Calculated properties

Au2VSb [No. 59]
functional: r²SCAN+rVV10
largest atomic moment: 2.03 μB
magnetisation: 0.00 T
size of the spin polarisation at Fermi level: 8 %
lead of parallel spins over the best other order: -287 meV per magnetic atom